Computed values

Ag2SrS2 (I4_1/amd, No. 141) by r²SCAN => bulk modulus B 40.6 GPa
C12H10Br2FeN2O6 (P21/c) by r2SCAN+rVV10 => pressure coefficient of the band gap dE_g/dP -46.1 meV/GPa, calculated ∂Eg/∂(ln V) 1.07 eV, calculated direct-gap volume deformation potential aV 1.09 eV, d(log moment)/d(log volume) -0.14, bulk modulus B 23.3 GPa
NpCe2Rb2S6 (C2/m, No. 12) by r2SCAN+rVV10 => me* 22.00 m_0
InHg2Zr (P4/mmm, No. 123) by r²SCAN => optical dielectric constant (real part, 633 nm) 2.8, imaginary part of the dielectric function at 633 nm 39
Hf2FeAg (P4/mmm) by r²SCAN => optical dielectric constant (real part, 633 nm) 0.93, imaginary part of the dielectric function at 633 nm 15
In2ZnSe2S2 (P1, No. 1) by r2SCAN+rVV10 => Vzz at the Zn nucleus -0.94 ×10²¹ V/m², ηQ(Zn) 0.64, magnitude of the Zn quadrupole coupling constant 2.76 MHz, max. NQR freq. (Zn) 0.776 MHz
PaFeRbO5 (C2/c, No. 15) by r2SCAN+U => Vzz at the Rb nucleus -7.79 ×10²¹ V/m², ηQ(Rb) 0.99, magnitude of the Rb quadrupole coupling constant 25.1 MHz, max. NQR freq. (Rb) 14.5 MHz, Vzz at the Fe nucleus 3.56 ×10²¹ V/m², ηQ(Fe) 0.11
AlPt2Sc2 (C2/c, No. 15) by r²SCAN => partial DOS of Sc 3d states at EF per eV and Sc atom 0.79, partial DOS of Pt 5d states at EF per eV and Pt atom 0.15, partial DOS of Al 3p states at EF per eV and Al atom 0.52
Mg3RhCu2In3 (P-62m) by r²SCAN => absorptive part of the interband relative permittivity at 3 eV 12, absorptive part of the interband relative permittivity at 5 eV 4.2
ordered CaZr0.25Ti0.75SiO5 (P-1, No. 2) by HSE06 => calculated band gap Eg 4.8 eV
Sr4Y2Cu4Fe2O15 (Fmmm) by r2SCAN+U => G-modulus 67.5 GPa, Young's modulus 174 GPa, Poisson coefficient 0.29, ρ 5.74 g/cm³, bulk modulus B 137 GPa, A^U 0.47
Al2Ni9Mn (P4/mmm, No. 123) by r²SCAN => average partial charge on manganese by Bader partitioning 0.69 e, average partial charge on nickel by Bader partitioning -0.53 e, average partial charge on aluminum by Bader partitioning 2.04 e
RuKIO6 (P312, No. 149) by r2SCAN shifted to the HSE06 gap => calculated absorption onset relative to the band gap 0.08 eV, direct optical absorption onset E_onset at 10 μm⁻¹ 1.97 eV, ideal solar cell efficiency η (thickness L = 0.5 μm, direct absorption) 21.7 %
SnScF5 (C2/c, No. 15) by r2SCAN shifted to the HSE06 gap => static refractive index n(0) 1.64, ion-clamped dielectric constant 2.69, optical constant n at 589 nm 1.67, optical anisotropy Δn in the long-wavelength limit 0.067, birefringence at 589 nm 0.082, Abbe number 30
Sn2InSe3 (I4/mmm, No. 139) by r2SCAN+rVV10 => 5s orbital population per In atom (occupied states) 1.4, mean energy of the filled indium 5s states measured from the Fermi level -4.51 eV, 5p orbital population per In atom (occupied states) 1.4, 5s orbital population per Sn atom (occupied states) 1.9, mean energy of the filled tin 5s states measured from the Fermi level -6.27 eV, 5p orbital population per Sn atom (occupied states) 1.8
Zn3RhLa2Ge4 (P-4m2, No. 115) by r²SCAN => DOS at EF 0.45 per eV per atom
RhNi6W (I4/mmm, No. 139) by r²SCAN => stiffness coefficient c11 364 GPa, stiffness coefficient c12 182 GPa, stiffness coefficient c13 203 GPa, stiffness coefficient c33 264 GPa, stiffness coefficient c44 155 GPa, stiffness coefficient c66 116 GPa
Ca2CoGa3 (P63/mmc) by r²SCAN => formation energy -0.4 eV/atom
SnIn2CaO6 (R3, No. 146) by r²SCAN => mh (∥ ab) 5.4 m_0, hole eff. mass (c direction) 8.4 m_0
PtZn2 (Immm) by r²SCAN => partial DOS of Pt 5d states at EF per eV and Pt atom 0.15, partial DOS of Zn 3d states at EF per eV and Zn atom 0.007
NpLiCsSe3 (Cmcm, No. 63) by r2SCAN+rVV10 => average partial charge on cesium by Bader partitioning 0.80 e, average partial charge on lithium by Bader partitioning 0.87 e, average partial charge on neptunium by Bader partitioning 1.91 e, average partial charge on selenium by Bader partitioning -1.19 e
Ru2WV (P4/mmm, No. 123) by r²SCAN => volume-specific absorption cross-section σ_abs/V of a small sphere in H₂O (400–700 nm) 7.2 μm²/μm³, volume-specific absorption cross-section σ_abs/V of a small sphere in H₂O (700–1350 nm) 2.4 μm²/μm³
ReH2Br6 (P2_1/c, No. 14) by r2SCAN+rVV10 => Vzz at the Re nucleus -23.1 ×10²¹ V/m², ηQ(Re) 0.07, magnitude of the Re quadrupole coupling constant 1082 MHz, max. NQR freq. (Re) 324 MHz, Vzz at the H nucleus 0.46 ×10²¹ V/m², ηQ(H) 0.05
AuAgPdMg (F-43m, No. 216) by r²SCAN (remark: elastically unstable) => ρ 10.9 g/cm³
YZnGa (Immm) by r²SCAN => partial DOS of Y 4d states at EF per eV and Y atom 1.20, partial DOS of Zn 3d states at EF per eV and Zn atom 0.018, partial DOS of Ga 4s states at EF per eV and Ga atom 0.009, partial DOS of Ga 4p states at EF per eV and Ga atom 0.28
TcTl2I4Br2 (C2/m, No. 12) by r2SCAN+rVV10 => electron DOS effective mass 1.3 m_0, 300 K effective density of conduction-band states NC 3.7e+19 per cm³, splitting between the lowest CB and the next like-spin CB 0.22 eV, hole effective mass 0.94 m_0, hole density-of-states effective mass 1.8 m_0, VB effective density of states at 300 K 6.2e+19 per cm³
RhNiFeMo (I-4m2, No. 119) by r²SCAN => Vzz at the Mo nucleus 2.41 ×10²¹ V/m², ηQ(Mo) 0.00, magnitude of the Mo quadrupole coupling constant 1.28 MHz, max. NQR freq. (Mo) 0.385 MHz, Vzz at the Fe nucleus 2.47 ×10²¹ V/m², ηQ(Fe) 0.00
PdLa (Pnma, No. 62) by r²SCAN => ħω_p 3.12 eV, rms band velocity at the Fermi level 3.80 ×10⁵ m/s, bulk resistivity × electron mean free path 20.3 ×10⁻¹⁶ Ω m², plasma frequency along the direction where it is lowest 2.71 eV, ħω_p (max) 3.76 eV, figure of merit ρλ along the optimal transport axis 14.3 ×10⁻¹⁶ Ω m²
CoHf2 (C2/m, No. 12) by r²SCAN => optical dielectric constant (real part, 633 nm) 2.3, imaginary part of the dielectric function at 633 nm 24
Nb5Ba16N19 (P-1, No. 2) by r²SCAN => G-modulus 22.9 GPa, Young's modulus 61.2 GPa, Poisson coefficient 0.33, ρ 5.74 g/cm³, bulk modulus B 60.7 GPa, A^U 0.85
BaNaB9O15 (R3c, No. 161) by r²SCAN => me* 0.64 m_0
AlHfFe2 (Fm-3m, No. 225) by r²SCAN => net magnetic moment μ 0.0 μB per atom